First-principles data

Compound, Symmetry, Case, Method, Computed bandgap energy [eV]
BaCu2O2, I41/amd, "+3% biaxial strain in the (001) plane, other dimensions held", r²SCAN, 1.6
V3Se4Te2, P-6m2, -, HSEsol, 0.0
Cd2SiTe4, I-42m, -, r²SCAN, 1.9
Mn₄ZrFe₅, #123, P = 6 GPa, r²SCAN, 0.0
RbKPb2As2, P3m1, -, M06-SX, 0.7
IrAuS₄, #10, -, HSE06, 1.1
BeZn₄Te₅, #82, -, HSE06, 2.7
C₃H₅NTe₂, #2, same cell size and shape as C₃H₅NSe₂, HSE06+D3(BJ), 2.2